Computed values

- linzhiite (FeSi<sub>2</sub>): r2SCAN+SOC density of electronic states g(E) within roughly 0.4 eV on either side of the Fermi level 0.377 states/eV per atom
- SnGe<sub>2</sub>Si<sub>2</sub>C (Cm, monoclinic): N12 density of electronic states g(E) within roughly 0.4 eV on either side of the Fermi level 0.170 states/eV per atom
- Ru4Al3B2 (P4/mmm): r2SCAN density of electronic states g(E) within roughly 0.4 eV on either side of the Fermi level 0.255 states/eV per atom
- CdIn<sub>8</sub> (I4/mmm, tetragonal): r2SCAN density of electronic states g(E) within roughly 0.4 eV on either side of the Fermi level 0.410 states/eV per atom